Calculated properties

C at an interstitial site near the interface between (11̄00)-oriented 4H-SiC and its SiO₂ overlayer, 1.2 Å past interface 2 into the amorphous SiO₂, for q = +2 bound to 1 C + 3 Si, for q = -2 bound to 4 Si by r2SCAN (remark: one site in one model; includes a wider rearrangement of the stack; the defect moves or rebonds away from this site; not converged with the cell's size; the same calculation in HSE06 missed its lab check) → E(+1/0) − EV in terms of the 4H-SiC valence band edge 0.87 eV, E(0/-1) − EV in terms of the 4H-SiC valence band edge 1.31 eV
near-interface Si_C defect in Al₂O₃/4H-SiC(0001), 4H-SiC (0001̄) (C face) against Al₂O₃, interface 2, 0.5 Å deep on the 4H-SiC side, O_1Si_3 site by TASK (remark: one site in one model; not converged with the cell's size; the same calculation in HSE06 missed its lab check) → E(+1/0) − EV in terms of the 4H-SiC valence band edge 0.34 eV